Calculated properties

compound & symmetry & system & method & nearest-neighbor Mo–Ge distance (4 Ge atoms) [Å] & force constant k of the Mo–Ge stretch (4 nearest Ge atoms) [eV/Å²] \\
\hline
diamond-cubic germanium & Fd$\bar{3}$m & Mo$_\text{Ge}$ center, charge q = 0, 2S = 2 & r2SCAN & 2.49 & 8.8 \\